Relaxed structures from a DFT study of B at the coincidence interface of Ir(111) with N-terminated wurtzite AlN(000-1)

They can include metastable forms and reference structures, such as a clean host or a free molecule. Learned potentials proposed many of the starting structures, and made any amorphous part.

A slab (Al36BIr69N36, net moment 5.9 μB), relaxed in r2SCAN with the first 30 atoms held:
142
Lattice="8.1561 4.7089 0 -8.1561 4.7089 0 0 0 34.36" pbc="T T F"
N -0.908 1.564 13.789
N -3.626 3.134 13.798
N 1.811 3.134 13.798
N -3.626 6.273 13.789
N 1.811 6.273 13.789
N -0.908 7.843 13.798
N -6.345 4.703 13.885
N -0.908 4.703 13.885
N 4.53 4.703 13.885
Al -2.703 1.592 14.441
Al 2.735 1.592 14.441
Al 0.014 3.104 14.441
Al -2.753 4.704 14.441
Al 2.684 4.704 14.441
Al 8.121 4.704 14.441
Al 0.016 6.301 14.441
Al -2.704 7.813 14.441
Al 2.733 7.813 14.441
Ir -2.273 2.333 16.893
Ir 3.165 2.333 16.893
Ir 0.44 2.362 16.893
Ir -6.345 4.703 16.882
Ir -3.609 4.707 16.893
Ir -0.908 4.703 16.882
Ir 1.828 4.707 16.893
Ir 4.53 4.703 16.882
Ir 7.265 4.707 16.893
Ir 0.446 7.042 16.893
Ir -2.278 7.071 16.893
Ir 3.159 7.071 16.893
N -2.717 1.568 6.499
N -5.436 6.277 6.5
N 0.001 6.277 6.5
N 0.001 3.136 6.635
N -2.719 4.707 6.635
N 2.718 4.707 6.635
N -2.718 7.845 6.635
N 2.72 7.845 6.635
N 0 9.415 6.635
Al -0.979 1.567 6.965
Al -3.588 3.074 6.965
Al 1.85 3.074 6.965
Al -6.307 4.77 6.956
Al -0.87 4.77 6.956
Al 4.568 4.77 6.956
Al -3.697 6.276 6.965
Al 1.74 6.276 6.965
Al -0.869 7.783 6.965
N -0.892 1.565 8.91
N -3.633 3.148 8.908
N 1.804 3.148 8.908
N -6.352 4.691 8.896
N -0.915 4.691 8.896
N 4.522 4.691 8.896
N -3.61 6.274 8.91
N 1.827 6.274 8.91
N -0.915 7.857 8.908
Al -5.441 6.271 9.41
Al -0.004 6.271 9.41
Al 5.434 6.271 9.41
Al -0.003 3.139 9.451
Al 5.435 3.139 9.451
Al -2.715 4.704 9.451
Al 2.722 4.704 9.451
Al 2.716 7.848 9.451
Al 0.004 9.413 9.451
N -5.443 6.266 11.341
N -0.006 6.267 11.341
N 5.431 6.266 11.34
N -5.442 3.142 11.362
N -0.005 3.142 11.362
N 5.433 3.142 11.362
N -2.711 4.703 11.362
N 2.726 4.703 11.362
N 0.008 9.412 11.362
Al -0.91 1.565 11.893
Al -3.625 3.132 11.898
Al 1.812 3.132 11.898
Al -6.343 4.706 11.927
Al -0.906 4.706 11.927
Al 4.531 4.706 11.927
Al -3.628 6.274 11.893
Al 1.809 6.274 11.893
Al -0.906 7.841 11.898
Ir -0.908 1.563 19.11
Ir 1.821 1.559 19.093
Ir -4.996 3.913 19.092
Ir -2.27 3.931 19.094
Ir 0.44 3.912 19.088
Ir 3.169 3.93 19.094
Ir 5.877 3.913 19.093
Ir -3.628 6.274 19.108
Ir -0.9 6.268 19.093
Ir 1.808 6.272 19.11
Ir 4.539 6.267 19.092
Ir 0.451 8.639 19.089
Ir 0.453 0.787 21.308
Ir -3.626 3.133 21.299
Ir -0.914 3.141 21.309
Ir 1.811 3.135 21.291
Ir 4.523 3.143 21.31
Ir -4.98 5.48 21.32
Ir -2.266 5.492 21.319
Ir 0.457 5.484 21.308
Ir 3.178 5.499 21.321
Ir 5.888 5.487 21.322
Ir -0.908 7.845 21.291
Ir 1.803 7.85 21.308
Ir 0.457 2.35 23.527
Ir -2.265 2.356 23.547
Ir 3.172 2.354 23.544
Ir -6.348 4.709 23.507
Ir -0.904 4.709 23.507
Ir 1.807 4.702 23.538
Ir 4.531 4.702 23.514
Ir 7.252 4.702 23.538
Ir -2.263 7.061 23.543
Ir 0.451 7.06 23.527
Ir 3.174 7.062 23.545
Ir -3.626 4.706 23.551
Ir 1.81 1.587 25.735
Ir 0.46 3.892 25.744
Ir -3.623 6.318 25.729
Ir -0.902 6.296 25.735
Ir 4.532 6.261 25.746
Ir 0.446 8.6 25.743
Ir -0.896 1.549 25.761
Ir -5.003 3.873 25.78
Ir -2.248 3.875 25.78
Ir 3.139 3.907 25.763
Ir 5.924 3.907 25.766
Ir 1.807 6.258 25.76
B -3.626 4.462 27.291
Ir 0.537 0.76 27.844
Ir 0.37 5.475 27.844
Ir 3.242 5.529 27.846
Ir 5.824 5.538 27.846
Ir -0.726 3.048 27.907
Ir 4.536 3.181 27.886
Ir -5.076 5.714 27.948
Ir -2.173 5.709 27.948
Ir 1.642 7.756 27.907

A slab (Al36BIr69N36, net moment 5.9 μB), relaxed in r2SCAN with the first 30 atoms held:
142
Lattice="8.1561 4.7089 0 -8.1561 4.7089 0 0 0 34.36" pbc="T T F"
N -0.908 1.564 13.789
N -3.626 3.134 13.798
N 1.811 3.134 13.798
N -3.626 6.273 13.789
N 1.811 6.273 13.789
N -0.908 7.843 13.798
N -6.345 4.703 13.885
N -0.908 4.703 13.885
N 4.53 4.703 13.885
Al -2.703 1.592 14.441
Al 2.735 1.592 14.441
Al 0.014 3.104 14.441
Al -2.753 4.704 14.441
Al 2.684 4.704 14.441
Al 8.121 4.704 14.441
Al 0.016 6.301 14.441
Al -2.704 7.813 14.441
Al 2.733 7.813 14.441
Ir -2.273 2.333 16.893
Ir 3.165 2.333 16.893
Ir 0.44 2.362 16.893
Ir -6.345 4.703 16.882
Ir -3.609 4.707 16.893
Ir -0.908 4.703 16.882
Ir 1.828 4.707 16.893
Ir 4.53 4.703 16.882
Ir 7.265 4.707 16.893
Ir 0.446 7.042 16.893
Ir -2.278 7.071 16.893
Ir 3.159 7.071 16.893
N -2.717 1.569 6.5
N -5.436 6.277 6.5
N 0.002 6.278 6.5
N 0.001 3.136 6.635
N -2.719 4.707 6.635
N 2.719 4.707 6.635
N -2.718 7.845 6.635
N 2.72 7.845 6.635
N 0 9.416 6.635
Al -0.979 1.567 6.965
Al -3.588 3.074 6.965
Al 1.85 3.074 6.965
Al -6.307 4.77 6.957
Al -0.869 4.77 6.957
Al 4.568 4.77 6.957
Al -3.697 6.276 6.965
Al 1.74 6.276 6.966
Al -0.869 7.783 6.965
N -0.892 1.565 8.91
N -3.633 3.148 8.908
N 1.804 3.148 8.908
N -6.352 4.691 8.896
N -0.915 4.691 8.896
N 4.522 4.691 8.896
N -3.61 6.274 8.91
N 1.827 6.274 8.91
N -0.915 7.857 8.909
Al -5.441 6.271 9.41
Al -0.004 6.271 9.41
Al 5.434 6.271 9.41
Al -0.003 3.139 9.451
Al 5.435 3.139 9.451
Al -2.715 4.704 9.451
Al 2.722 4.704 9.451
Al 2.716 7.848 9.451
Al 0.004 9.413 9.451
N -5.443 6.267 11.341
N -0.006 6.267 11.341
N 5.431 6.266 11.34
N -5.442 3.143 11.362
N -0.005 3.143 11.362
N 5.433 3.143 11.362
N -2.711 4.703 11.362
N 2.727 4.703 11.362
N 0.008 9.412 11.362
Al -0.91 1.565 11.893
Al -3.625 3.132 11.898
Al 1.812 3.132 11.898
Al -6.343 4.706 11.927
Al -0.906 4.706 11.927
Al 4.531 4.706 11.927
Al -3.628 6.274 11.893
Al 1.809 6.274 11.893
Al -0.906 7.841 11.898
Ir -0.91 1.562 19.11
Ir 1.822 1.558 19.093
Ir -4.995 3.912 19.092
Ir -2.268 3.929 19.094
Ir 0.441 3.911 19.091
Ir 3.169 3.928 19.093
Ir 5.878 3.91 19.093
Ir -3.626 6.271 19.108
Ir -0.898 6.265 19.093
Ir 1.81 6.274 19.11
Ir 4.539 6.266 19.089
Ir 0.451 8.639 19.09
Ir 0.461 0.781 21.308
Ir -3.623 3.133 21.291
Ir -0.907 3.136 21.322
Ir 1.811 3.134 21.299
Ir 4.521 3.134 21.319
Ir -4.982 5.485 21.319
Ir -2.255 5.49 21.31
Ir 0.458 5.476 21.321
Ir 3.181 5.491 21.308
Ir 5.896 5.483 21.308
Ir -0.905 7.841 21.291
Ir 1.805 7.841 21.309
Ir -2.268 2.347 23.538
Ir 0.46 2.346 23.545
Ir -6.34 4.698 23.507
Ir -3.623 4.701 23.543
Ir -0.907 4.704 23.514
Ir 1.816 4.701 23.546
Ir 4.538 4.703 23.507
Ir 7.248 4.701 23.527
Ir -2.26 7.057 23.542
Ir 0.455 7.063 23.538
Ir 3.176 7.059 23.527
Ir 3.175 2.349 23.551
Ir -4.965 3.906 25.735
Ir 0.443 3.925 25.746
Ir 5.913 3.911 25.735
Ir -3.585 6.252 25.729
Ir 4.512 6.293 25.745
Ir 0.426 8.635 25.743
Ir -0.921 1.567 25.76
Ir 1.765 1.572 25.78
Ir -2.291 3.896 25.763
Ir 3.143 3.957 25.779
Ir -0.899 6.308 25.766
Ir 1.805 6.289 25.761
B 2.964 2.472 27.292
Ir -0.834 3.174 27.846
Ir 0.461 5.407 27.845
Ir 5.838 5.425 27.844
Ir 1.842 7.925 27.844
Ir 0.292 0.672 27.907
Ir 4.772 3.104 27.948
Ir -4.834 5.299 27.948
Ir -2.224 5.465 27.886
Ir 3.186 5.686 27.908

A slab (Al36BIr69N36, net moment 5.9 μB), relaxed in r2SCAN with the first 30 atoms held:
142
Lattice="8.1561 4.7089 0 -8.1561 4.7089 0 0 0 34.36" pbc="T T F"
N -0.908 1.564 13.789
N -3.626 3.134 13.798
N 1.811 3.134 13.798
N -3.626 6.273 13.789
N 1.811 6.273 13.789
N -0.908 7.843 13.798
N -6.345 4.703 13.885
N -0.908 4.703 13.885
N 4.53 4.703 13.885
Al -2.703 1.592 14.441
Al 2.735 1.592 14.441
Al 0.014 3.104 14.441
Al -2.753 4.704 14.441
Al 2.684 4.704 14.441
Al 8.121 4.704 14.441
Al 0.016 6.301 14.441
Al -2.704 7.813 14.441
Al 2.733 7.813 14.441
Ir -2.273 2.333 16.893
Ir 3.165 2.333 16.893
Ir 0.44 2.362 16.893
Ir -6.345 4.703 16.882
Ir -3.609 4.707 16.893
Ir -0.908 4.703 16.882
Ir 1.828 4.707 16.893
Ir 4.53 4.703 16.882
Ir 7.265 4.707 16.893
Ir 0.446 7.042 16.893
Ir -2.278 7.071 16.893
Ir 3.159 7.071 16.893
N -2.717 1.568 6.5
N -5.436 6.277 6.5
N 0.002 6.277 6.5
N 0.001 3.136 6.635
N -2.719 4.706 6.635
N 2.718 4.706 6.635
N -2.718 7.845 6.635
N 2.72 7.845 6.635
N 0 9.415 6.635
Al -0.979 1.567 6.965
Al -3.588 3.073 6.965
Al 1.849 3.074 6.965
Al -6.307 4.769 6.957
Al -0.869 4.769 6.956
Al 4.568 4.769 6.956
Al -3.697 6.276 6.965
Al 1.74 6.276 6.966
Al -0.869 7.783 6.965
N -0.892 1.565 8.91
N -3.633 3.148 8.908
N 1.804 3.148 8.908
N -6.352 4.691 8.896
N -0.915 4.691 8.896
N 4.522 4.691 8.896
N -3.61 6.274 8.91
N 1.827 6.274 8.91
N -0.915 7.857 8.908
Al -5.441 6.271 9.41
Al -0.004 6.271 9.41
Al 5.434 6.271 9.41
Al -0.003 3.139 9.451
Al 5.435 3.139 9.451
Al -2.715 4.704 9.451
Al 2.722 4.704 9.451
Al 2.716 7.848 9.451
Al 0.004 9.413 9.451
N -5.443 6.266 11.341
N -0.006 6.267 11.34
N 5.431 6.267 11.34
N -5.442 3.142 11.362
N -0.005 3.143 11.362
N 5.432 3.142 11.362
N -2.711 4.703 11.362
N 2.726 4.703 11.362
N 0.008 9.412 11.362
Al -0.91 1.565 11.893
Al -3.625 3.132 11.898
Al 1.812 3.132 11.898
Al -6.343 4.706 11.927
Al -0.906 4.706 11.927
Al 4.531 4.706 11.927
Al -3.628 6.274 11.893
Al 1.809 6.274 11.893
Al -0.906 7.841 11.898
Ir -0.91 1.565 19.109
Ir 1.822 1.558 19.091
Ir -4.997 3.911 19.091
Ir -2.268 3.931 19.093
Ir 0.44 3.913 19.092
Ir 3.168 3.929 19.093
Ir 5.878 3.913 19.09
Ir -3.627 6.273 19.109
Ir -0.898 6.266 19.093
Ir 1.809 6.273 19.109
Ir 4.538 6.267 19.091
Ir 0.448 8.64 19.093
Ir 0.46 0.79 21.314
Ir -3.628 3.133 21.294
Ir -0.915 3.141 21.314
Ir 1.814 3.134 21.295
Ir 4.529 3.138 21.314
Ir -4.983 5.477 21.311
Ir -2.259 5.492 21.314
Ir 0.45 5.481 21.313
Ir 3.173 5.489 21.314
Ir 5.886 5.485 21.311
Ir -0.908 7.846 21.295
Ir 1.799 7.847 21.314
Ir -2.267 2.356 23.539
Ir 0.456 2.355 23.54
Ir 3.165 2.355 23.527
Ir -6.344 4.705 23.511
Ir -3.623 4.702 23.539
Ir -0.907 4.705 23.538
Ir 1.809 4.703 23.542
Ir 4.531 4.706 23.512
Ir 7.247 4.698 23.527
Ir -2.26 7.058 23.54
Ir 0.45 7.061 23.542
Ir 3.181 7.064 23.528
Ir -0.903 1.561 25.722
Ir -4.957 3.901 25.75
Ir -3.626 6.281 25.721
Ir 1.82 6.279 25.719
Ir 4.527 6.309 25.75
Ir 1.818 1.602 25.75
Ir -2.27 3.918 25.78
Ir 0.458 3.925 25.779
Ir 3.144 3.894 25.75
Ir 5.925 3.908 25.752
Ir -0.901 6.278 25.779
Ir 0.416 8.619 25.752
Ir 0.529 0.828 27.824
Ir 4.606 3.178 27.823
Ir -4.974 5.403 27.832
Ir 3.183 5.377 27.826
Ir 5.815 5.549 27.832
Ir 1.722 7.912 27.827
Ir -0.943 3.013 27.955
Ir -2.399 5.506 27.955
Ir 0.621 5.592 27.985
B -0.87 4.728 29.01

A slab (Al36BIr69N36, net moment 5.9 μB), relaxed in r2SCAN with the first 30 atoms held:
142
Lattice="8.1561 4.7089 0 -8.1561 4.7089 0 0 0 34.36" pbc="T T F"
N -0.908 1.564 13.789
N -3.626 3.134 13.798
N 1.811 3.134 13.798
N -3.626 6.273 13.789
N 1.811 6.273 13.789
N -0.908 7.843 13.798
N -6.345 4.703 13.885
N -0.908 4.703 13.885
N 4.53 4.703 13.885
Al -2.703 1.592 14.441
Al 2.735 1.592 14.441
Al 0.014 3.104 14.441
Al -2.753 4.704 14.441
Al 2.684 4.704 14.441
Al 8.121 4.704 14.441
Al 0.016 6.301 14.441
Al -2.704 7.813 14.441
Al 2.733 7.813 14.441
Ir -2.273 2.333 16.893
Ir 3.165 2.333 16.893
Ir 0.44 2.362 16.893
Ir -6.345 4.703 16.882
Ir -3.609 4.707 16.893
Ir -0.908 4.703 16.882
Ir 1.828 4.707 16.893
Ir 4.53 4.703 16.882
Ir 7.265 4.707 16.893
Ir 0.446 7.042 16.893
Ir -2.278 7.071 16.893
Ir 3.159 7.071 16.893
N -2.717 1.568 6.5
N -5.436 6.277 6.5
N 0.001 6.277 6.5
N 0.001 3.136 6.635
N -2.719 4.707 6.635
N 2.718 4.707 6.635
N -2.718 7.845 6.635
N 2.72 7.845 6.635
N 0 9.415 6.635
Al -0.979 1.567 6.966
Al -3.588 3.074 6.965
Al 1.849 3.074 6.965
Al -6.307 4.769 6.957
Al -0.869 4.769 6.956
Al 4.568 4.769 6.956
Al -3.697 6.276 6.966
Al 1.74 6.276 6.966
Al -0.869 7.783 6.965
N -0.892 1.565 8.91
N -3.634 3.148 8.908
N 1.804 3.148 8.908
N -6.352 4.691 8.896
N -0.915 4.691 8.896
N 4.522 4.691 8.896
N -3.61 6.274 8.91
N 1.827 6.274 8.91
N -0.915 7.857 8.908
Al -5.441 6.271 9.41
Al -0.004 6.271 9.41
Al 5.434 6.271 9.41
Al -0.003 3.139 9.451
Al 5.435 3.139 9.451
Al -2.715 4.704 9.451
Al 2.722 4.704 9.451
Al 2.716 7.848 9.451
Al 0.004 9.413 9.451
N -5.443 6.267 11.341
N -0.006 6.267 11.341
N 5.431 6.267 11.34
N -5.442 3.142 11.362
N -0.005 3.143 11.362
N 5.432 3.142 11.362
N -2.711 4.703 11.362
N 2.727 4.703 11.362
N 0.008 9.412 11.362
Al -0.91 1.565 11.893
Al -3.625 3.132 11.898
Al 1.812 3.132 11.898
Al -6.343 4.706 11.927
Al -0.906 4.706 11.927
Al 4.531 4.706 11.927
Al -3.628 6.274 11.893
Al 1.809 6.274 11.893
Al -0.906 7.841 11.898
Ir -0.907 1.563 19.109
Ir 1.822 1.557 19.094
Ir -4.996 3.912 19.087
Ir -2.269 3.931 19.09
Ir 0.441 3.91 19.092
Ir 3.17 3.932 19.093
Ir 5.879 3.914 19.095
Ir -3.628 6.275 19.11
Ir -0.9 6.265 19.092
Ir 1.81 6.273 19.108
Ir 4.541 6.268 19.093
Ir 0.449 8.638 19.094
Ir 0.459 0.787 21.315
Ir -3.622 3.132 21.299
Ir -0.916 3.141 21.309
Ir 1.814 3.132 21.29
Ir 4.516 3.136 21.322
Ir -4.974 5.474 21.32
Ir -2.261 5.491 21.315
Ir 0.455 5.475 21.311
Ir 3.182 5.5 21.316
Ir 5.891 5.482 21.317
Ir -0.908 7.842 21.291
Ir 1.808 7.846 21.301
Ir 0.45 2.35 23.532
Ir 3.176 2.358 23.535
Ir -6.35 4.698 23.509
Ir -0.904 4.704 23.517
Ir 1.815 4.706 23.536
Ir 4.535 4.71 23.517
Ir 7.253 4.708 23.54
Ir -2.266 7.062 23.538
Ir 0.451 7.059 23.521
Ir 3.178 7.068 23.528
Ir -2.266 2.357 23.558
Ir -3.628 4.703 23.552
Ir -0.915 1.576 25.748
Ir 1.821 1.608 25.708
Ir 0.461 3.915 25.725
Ir 3.167 3.927 25.746
Ir 5.911 3.918 25.742
Ir -0.911 6.304 25.718
Ir 1.845 6.272 25.74
Ir 0.44 8.595 25.726
Ir -4.98 3.925 25.784
Ir -2.273 3.92 25.792
Ir -3.636 6.253 25.785
Ir 4.53 6.33 25.792
Ir 3.235 5.449 27.844
Ir 0.372 5.577 27.837
B 1.286 2.128 27.907
Ir -0.58 3.047 27.942
Ir 4.599 3.126 27.866
Ir 5.852 5.479 27.86
Ir -2.149 5.601 27.861
Ir -5.142 5.673 27.904
Ir 1.749 7.778 27.865
Ir 0.237 0.426 27.956
